DFT results

## trigonal SrRuFeO6 [P312], (11-20) face, 7.6 Å film
r2SCAN results
ionization energy: 6.19 eV